Within r2SCAN+rVV10, a Zn atom (in HOZn; bonded to O, and to 3 O of the surface) of the adsorbed product of the step O-ZnEt* + H2O → O-Zn(OH)* + C2H6 (earlier: ZnEt2 binds at O-H and loses Et as C2H6) on OH-terminated amorphous InGaZnO₄ (6.9 OH nm⁻²) (adsorption density 0.86 nm⁻²) (remark: one small patch, and a learned potential made the glass; the surface is metastable, as it has a lower form; the product may have lower forms) is found to have a bond length Zn-O of 1.91 Å, a shortest bond length Zn-O (to the surface) of 1.89 Å, a longest bond length Zn-O (to the surface) of 2.13 Å and a height above the adsorbate-free surface's top heavy atom of -0.3 Å.